Computed values

a-HfO2 carrying 6.7 OH nm⁻², 1.7 nm⁻² of which were then replaced by Cl, recoil ejection of HfCl from the surface, outward-normal kick to the whole HfCl group incl. shared ligands, 6 Hf-O and 1 Cl-Hf bonds to the surface, Hf 3.57 Å below the highest atom, 1.19 nm² cell, 0 K, one trajectory, 13.71 eV recoil, departing fragment = kicked atoms plus ligands that stayed on them, minus any that broke away by r²SCAN molecular dynamics (remark: may be off, as the trajectory didn't conserve energy well; a learned potential made the glass) -> drag-back force on the escaping fragment at 14.8 fs 7.38 eV/Å, drag-back force on the escaping fragment at 32.8 fs 6.86 eV/Å, drag-back force on the escaping fragment at 53.8 fs 4.43 eV/Å, drag-back force on the escaping fragment at 80.8 fs 1.54 eV/Å, drag-back force on the escaping fragment at 112.3 fs 1.57 eV/Å, drag-back force on the escaping fragment at 148.3 fs 1.85 eV/Å